Calculated properties

## rutile GeO2 in P42/mnm, Hf on Ge's site, neutral, averaged over directions
r²SCAN + T-matrix and Boltzmann transport results
remark: this method missed its lab check
phononic thermal conductivity at 300 K with 1 × 10¹⁷ defects per cubic centimeter: 53.5 W/(m K)
κ_ph (T = 300 K, n_def = 1 × 10¹⁸ cm⁻³): 53.1 W/(m K)
lattice thermal conductivity at 300 K for a defect concentration of 1 × 10¹⁹ cm⁻³: 50.3 W/(m K)
k_ph (300 K, defect conc. 1e20 cm⁻³): 37.6 W/(m K)
lattice thermal conductivity at 300 K for a defect concentration of 1 × 10²¹ cm⁻³: 17.2 W/(m K)

## CHOH* dissociation into CH* and OH* on W(110)
optB88-vdW//rev-vdW-DF2 results
remark: not checked against measurements
reaction energy with each species adsorbed separately: -2.24 eV

## C-type Dy2O3, Sb dopant on a Dy site, at the 8a Wyckoff position with 6 O nearest neighbours, average distance 2.28 Å
r²SCAN with HSE06 band edges results
highest thermodynamically stable charge state: 2 e
lowest stable charge state: -2 e

## the gas-phase dissociative electron attachment e⁻ + AlMe(NEtMe) → Al(NEtMe) + CH3⁻
B2GP-PLYP-D3(BJ)//ωB97X-D3(BJ) results
remark: not checked against measurements
thermodynamic threshold energy at 0 K: 1.68 eV

## a-SiO2 with surface OH (rearranged structure) after OH → F exchange at 2.8 sites/nm², reaction OH(surface) + HF(g) → F(surface) + H2O(g), surface unit cell of 1.45 nm²
RPBE//r²SCAN+rVV10 results
remark: not checked against measurements; one patch of a glass that a learned potential made
mean energy of reaction for building up this coverage from zero: -0.41 eV
average ΔE of reaction over the coverage range from 1.4 per nm² to the present coverage: -0.41 eV

## InGaZnO4 quenched into the amorphous state at 270 K ps⁻¹, O atom (bonded to 2 In and 2 Zn; to 3 In and 1 Zn without the defect; 3.48 Å from the defect) at interstitial H (charge -1; as a hydroxyl; nearest metals Zn at 2.6 Å, Zn at 2.7 Å, Zn at 2.8 Å, In at 2.9 Å and In at 3.3 Å)
DFT (r2SCAN) results
remark: such values missed their lab check; a learned potential made the glass; metals trap two of the electrons, and in HSE06 such forms are almost never as stable as charge +1; includes a lasting rearrangement of the glass
¹⁷O NMR quadrupolar coupling parameter C_Q: -2.50 MHz
η (EFG): 0.33

## MoO2Br(ads) → MoO2(ads) + Br(ads) on Si-terminated Mo3Si(110)
rev-vdW-DF2 results
breaking Mo-Br bond distance at the TS: 3.27 Å
magnitude of the imaginary frequency at the transition state in the rigid-slab approximation: 71 1/cm
Bader charge on the adsorbate in the transition state (net): -1.19 e
zero-point energy contribution to the forward activation barrier: -0.02 eV

## the aqueous cleavage of the Si-N bond of Si(NH2)3-NH2 (a cluster model of silicon nitride) by water (helped by acetic acid), 3 further explicit waters, etchant at 1 mol/L, associative path
ωB97M-V/SMD//B3LYP-D4 results
remark: this method missed its lab check; the change with temperature is unreliable; ωB97M-V's Si-N barriers are far below those from measured etch rates
largest free energy barrier at 80 °C measured from the reactants or any preceding minimum: 36.5 kJ/mol
log10 of the per-bond transition state theory rate in s⁻¹ at 80 °C in 1 M etchant: 7.5